a-InGaZnO (In:Ga:Zn = 1:2:1), O atom (of a hydroxyl; neighbours Ga at 1.87 Å (which has 4 O), In at 2.13 Å (5 O); H at 1.001 Å; 1.0 Å from the defect) at interstitial H (charge +1; as a hydroxyl; nearest metals In at 2.5 Å, Ga at 2.5 Å, In at 2.6 Å, Ga at 3.0 Å and Ga at 3.0 Å) by r²SCAN (remark: not checked against measurements; a learned potential made the glass; includes a lasting rearrangement of the glass; without the cell's charged background, about 0.2 eV higher per unit of positive charge; with the core hole its sign may differ) -> initial-state oxygen 1s core-electron binding energy minus its mean value in the film without defects 0.59 eV, initial-state oxygen 1s core-electron binding energy minus that of the same atom without the defect 0.36 eV
InGaZnO$_{4}$ (amorphous, low density, 5.24 g/cm³), O atom (bonded to 1 In and 2 Ga; 2.41 Å from the defect) at an O vacancy (charge 0; the missing O was bonded to 2 In, 1 Ga and 1 Zn; nearest metals Ga at 1.6 Å, Zn at 1.7 Å, In at 2.5 Å, In at 3.2 Å and Ga at 3.8 Å) by r²SCAN (remark: not checked against measurements; a learned potential made the glass; with the core hole its sign may differ) -> initial-state oxygen 1s core-electron binding energy minus its mean value in the film without defects 0.20 eV, initial-state oxygen 1s core-electron binding energy minus that of the same atom without the defect -0.05 eV
amorphous In-Ga-Zn oxide (In:Ga:Zn = 5:1:3), O atom (bonded to 3 In and 1 Zn; 2.66 Å from the defect) at interstitial H (charge -1; as H on metal; nearest metals Zn at 1.7 Å, In at 1.7 Å, Zn at 2.5 Å, In at 3.1 Å and In at 3.3 Å) by r²SCAN (remark: not checked against measurements; a learned potential made the glass; usually not the lowest form at this charge; without the cell's charged background, about 0.2 eV higher per unit of positive charge; with the core hole its sign may differ) -> initial-state oxygen 1s core-electron binding energy minus its mean value in the film without defects 0.06 eV, initial-state oxygen 1s core-electron binding energy minus that of the same atom without the defect -0.11 eV
a-InGaZnO (In:Ga:Zn = 2:1:1), O atom (bonded to 3 In and 1 Zn; 3.22 Å from the defect) at an O vacancy (charge 0; the missing O was bonded to 1 In and 2 Ga; nearest metals Ga at 1.6 Å, Ga at 1.6 Å, In at 2.1 Å, Zn at 3.2 Å and In at 3.2 Å) by r²SCAN (remark: not checked against measurements; a learned potential made the glass; with the core hole its sign may differ) -> initial-state oxygen 1s core-electron binding energy minus its mean value in the film without defects 0.18 eV, initial-state oxygen 1s core-electron binding energy minus that of the same atom without the defect 0.04 eV
amorphous In-Ga-Zn oxide (In:Ga:Zn = 3:1:2), O atom (bonded to 2 In, 1 Ga and 1 Zn; 3.59 Å from the defect) at an O vacancy (charge +2; the missing O was bonded to 1 In, 1 Ga and 2 Zn; nearest metals Zn at 2.0 Å, Zn at 2.3 Å, In at 2.6 Å, Ga at 2.6 Å and In at 3.3 Å) by r²SCAN (remark: not checked against measurements; a learned potential made the glass; without the cell's charged background, about 0.2 eV higher per unit of positive charge; with the core hole its sign may differ) -> initial-state oxygen 1s core-electron binding energy minus its mean value in the film without defects -0.23 eV, initial-state oxygen 1s core-electron binding energy minus that of the same atom without the defect 0.09 eV
a-InGaZnO (In:Ga:Zn = 1:1:2), O atom (bonded to 1 Ga and 3 Zn; 2.71 Å from the defect) at interstitial H (charge -1; as a hydroxyl; nearest metals Zn at 2.3 Å, Zn at 2.4 Å, In at 2.5 Å, Ga at 2.6 Å and Ga at 2.8 Å) by r²SCAN (remark: not checked against measurements; a learned potential made the glass; it may ionize in a larger cell; metals trap two of the electrons, and in HSE06 such forms are almost never as stable as charge +1; without the cell's charged background, about 0.2 eV higher per unit of positive charge; with the core hole its sign may differ) -> initial-state oxygen 1s core-electron binding energy minus its mean value in the film without defects -0.07 eV, initial-state oxygen 1s core-electron binding energy minus that of the same atom without the defect -0.51 eV
amorphous In-Ga-Zn oxide (In:Ga:Zn = 4:2:3), O atom (bonded to 2 In and 1 Zn; 2.98 Å from the defect) at an O vacancy (charge 0; the missing O was bonded to 3 In and 1 Zn; nearest metals In at 1.8 Å, Zn at 1.8 Å, In at 2.5 Å, In at 3.1 Å and Zn at 3.6 Å) by r²SCAN (remark: not checked against measurements; a learned potential made the glass; with the core hole its sign may differ) -> initial-state oxygen 1s core-electron binding energy minus its mean value in the film without defects 0.00 eV, initial-state oxygen 1s core-electron binding energy minus that of the same atom without the defect 0.13 eV
a-InZnO (In:Zn = 1:1), O atom (bonded to 4 Zn; 2.96 Å from the defect) at an O vacancy holding one H (charge +1; as H on metal; the missing O was bonded to 2 In and 1 Zn; nearest metals Zn at 1.9 Å, In at 1.9 Å, In at 2.1 Å, Zn at 3.4 Å and Zn at 3.5 Å) by r²SCAN (remark: not checked against measurements; a learned potential made the glass; without the cell's charged background, about 0.2 eV higher per unit of positive charge; with the core hole its sign may differ) -> initial-state oxygen 1s core-electron binding energy minus its mean value in the film without defects 0.63 eV, initial-state oxygen 1s core-electron binding energy minus that of the same atom without the defect 0.24 eV
a-InGaZnO (In:Ga:Zn = 2:1:2), O atom (bonded to 1 In and 3 Zn; 3.73 Å from the defect) at interstitial H (charge +1; as a hydroxyl; nearest metals Ga at 2.3 Å, Zn at 2.5 Å, In at 2.5 Å, Ga at 2.6 Å and Zn at 2.9 Å) by r²SCAN (remark: not checked against measurements; a learned potential made the glass; without the cell's charged background, about 0.2 eV higher per unit of positive charge; with the core hole its sign may differ) -> initial-state oxygen 1s core-electron binding energy minus its mean value in the film without defects 0.62 eV, initial-state oxygen 1s core-electron binding energy minus that of the same atom without the defect 0.10 eV
amorphous In-Ga-Zn oxide (In:Ga:Zn = 5:1:6), O atom (bonded to 1 In and 3 Zn; 3.86 Å from the defect) at interstitial H (charge -1; as H on metal; nearest metals Zn at 1.9 Å, In at 2.0 Å, In at 2.2 Å, Zn at 3.2 Å and Ga at 3.3 Å) by r²SCAN (remark: not checked against measurements; a learned potential made the glass; usually not the lowest form at this charge; without the cell's charged background, about 0.2 eV higher per unit of positive charge; with the core hole its sign may differ) -> initial-state oxygen 1s core-electron binding energy minus its mean value in the film without defects -0.16 eV, initial-state oxygen 1s core-electron binding energy minus that of the same atom without the defect -0.13 eV
a-GaZnO (Ga:Zn = 1:2), O atom (bonded to 2 Ga and 1 Zn; 3.09 Å from the defect) at an O vacancy holding one H (charge -1; as H on metal; the missing O was bonded to 2 Ga and 1 Zn; nearest metals Zn at 1.6 Å, Ga at 1.8 Å, Zn at 3.0 Å, Ga at 3.2 Å and Zn at 3.3 Å) by r²SCAN (remark: not checked against measurements; a learned potential made the glass; metals trap two of the electrons, and in HSE06 such forms are almost never as stable as charge +1; without the cell's charged background, about 0.2 eV higher per unit of positive charge; with the core hole its sign may differ) -> initial-state oxygen 1s core-electron binding energy minus its mean value in the film without defects -0.23 eV, initial-state oxygen 1s core-electron binding energy minus that of the same atom without the defect -0.33 eV
a-InGaZnO (In:Ga:Zn = 1:3:6), O atom (bonded to 1 In, 1 Ga and 2 Zn; 3.83 Å from the defect) at an O vacancy (charge +2; the missing O was bonded to 1 In, 2 Ga and 1 Zn; nearest metals Zn at 2.3 Å, In at 2.6 Å, Ga at 2.8 Å, Ga at 2.9 Å and Ga at 3.1 Å) by r²SCAN (remark: not checked against measurements; a learned potential made the glass; without the cell's charged background, about 0.2 eV higher per unit of positive charge; with the core hole its sign may differ) -> initial-state oxygen 1s core-electron binding energy minus its mean value in the film without defects 0.56 eV, initial-state oxygen 1s core-electron binding energy minus that of the same atom without the defect 0.10 eV
a-InGaZnO (In:Ga:Zn = 2:2:1), O atom (bonded to 2 In and 1 Ga; 2.55 Å from the defect) at interstitial H (charge -1; as H on metal; nearest metals Ga at 1.8 Å, In at 1.9 Å, Ga at 2.8 Å, In at 3.1 Å and In at 3.3 Å) by r²SCAN (remark: not checked against measurements; a learned potential made the glass; usually not the lowest form at this charge; without the cell's charged background, about 0.2 eV higher per unit of positive charge; with the core hole its sign may differ) -> initial-state oxygen 1s core-electron binding energy minus its mean value in the film without defects -0.07 eV, initial-state oxygen 1s core-electron binding energy minus that of the same atom without the defect -0.29 eV
a-InGaZnO (In:Ga:Zn = 1:3:2), O atom (bonded to 1 Ga and 3 Zn; 3.24 Å from the defect) at an O vacancy holding one H (charge -1; as H on metal; the missing O was bonded to 1 In, 1 Ga and 2 Zn; nearest metals Zn at 1.4 Å, Ga at 1.6 Å, Zn at 2.3 Å, In at 2.4 Å and Ga at 3.4 Å) by r²SCAN (remark: not checked against measurements; a learned potential made the glass; it may ionize in a larger cell; metals trap two of the electrons, and in HSE06 such forms are almost never as stable as charge +1; without the cell's charged background, about 0.2 eV higher per unit of positive charge; with the core hole its sign may differ) -> initial-state oxygen 1s core-electron binding energy minus its mean value in the film without defects 0.61 eV, initial-state oxygen 1s core-electron binding energy minus that of the same atom without the defect 0.02 eV
amorphous In-Zn oxide (In:Zn = 1:2), O atom (bonded to 4 Zn; 2.87 Å from the defect) at interstitial H (charge -1; as a hydroxyl; nearest metals Zn at 2.5 Å, Zn at 2.5 Å, Zn at 2.6 Å, Zn at 2.6 Å and In at 2.7 Å) by r²SCAN (remark: not checked against measurements; a learned potential made the glass; it may ionize in a larger cell; metals trap two of the electrons, and in HSE06 such forms are almost never as stable as charge +1; without the cell's charged background, about 0.2 eV higher per unit of positive charge; with the core hole its sign may differ) -> initial-state oxygen 1s core-electron binding energy minus its mean value in the film without defects -0.18 eV, initial-state oxygen 1s core-electron binding energy minus that of the same atom without the defect -0.60 eV
amorphous In2O3, O atom (bonded to 3 In; 3.62 Å from the defect) at an O vacancy (charge 0; the missing O was bonded to 3 In; nearest metals In at 1.7 Å, In at 2.1 Å, In at 2.3 Å, In at 3.3 Å and In at 4.0 Å) by r²SCAN (remark: not checked against measurements; a learned potential made the glass; the structure isn't a minimum in HSE06; it may ionize in a larger cell; with the core hole its sign may differ) -> initial-state oxygen 1s core-electron binding energy minus its mean value in the film without defects -0.31 eV, initial-state oxygen 1s core-electron binding energy minus that of the same atom without the defect -0.26 eV